Calculated properties

We ran r²SCAN+rVV10 on monoclinic AlPSe in P21/m and found that its layer thickness between outermost nuclei is 3.29 Å, its layer spacing in the crystal is 6.02 Å and its shortest contact between layers is 3.85 Å.

We ran DFT (r2SCAN) on a (100)-oriented orthorhombic CuYS2 surface in Pnma (outermost layer S, subsurface Y, from the bulk band edges) and found that its electron affinity is 3.7 eV.

We ran DFT (r2SCAN) on a (101)-oriented chalcopyrite CuTlS2 surface (outermost layer half a plane of S, subsurface Tl) and found that its work function is 4.4 eV.

When a (111)-oriented D03 W3Ta surface (outermost layer half a plane of Ta, subsurface W) is calculated with DFT (r2SCAN), the surface energy is 3.8 J/m².

We ran r²SCAN+rVV10 with HSE06 band edges on a Mg vacancy in tetragonal GaMg2AgTe4 in I-42m (growth conditions giving the lowest defect formation energy) (remark: further charges may be stable) and found that its formation energy with Fermi level in mid gap is 0.92 eV.

We ran r²SCAN+rVV10 on ScInSe2 in R3m and found that its energy above hull is 46 meV/atom, its cohesive energy is 4.42 eV/atom and its density is 5.26 g/cm³.

As measured, SnS (Pnma) has an ionisation energy of 4.71 eV (single crystal, 300 K, XPS). We ran r²SCAN+rVV10 on a (150)-oriented orthorhombic SnS surface in Cmc21 (outermost layer Sn, subsurface S and Sn, from the bulk band edges) and found that its ionization energy is 4.6 eV.

When a (110)-oriented L21 AlTaCo2 surface (outermost layer AlTaCo2, subsurface AlTaCo2) is calculated with DFT (r2SCAN), the work function is 4.6 eV.